HSE06 on r2SCAN+rVV10 geometries predicts that orthorhombic HfO2 (space group Pbca, antipolar) (in-plane lattice fixed to the polar phase's (111) plane at -3% biaxial strain, most stable orientation of this phase) (remark: not checked against measurements) has a calculated band gap of 6.07 eV.

HSE gives wurtzite GaN with Sc on 4.17% of the cation sites (stress-free, one quasi-random Ga46Sc2N48 cell) (remark: this method missed its lab check) a calculated band gap (counting any defect levels) of 3.32 eV.

r²SCAN gives Ti-doped polar orthorhombic Hf0.5Zr0.5O2 (Pca2₁) with Ti on 6.25% of cation sites ((111)-oriented film at 0% biaxial strain, single Hf15Zr15Ti2O64 special quasirandom structure) (remark: not checked against measurements) a calculated band gap (counting any defect levels) of 3.40 eV.

r²SCAN gives zinc blende AlN with Ca on 8.33% of the cation sites and O on 8.33% of the anion sites (stress-free, one quasi-random Al44Ca4N44O4 cell) (remark: the same calculation in HSE06 missed its lab check) a calculated band gap (counting any defect levels) of 3.35 eV.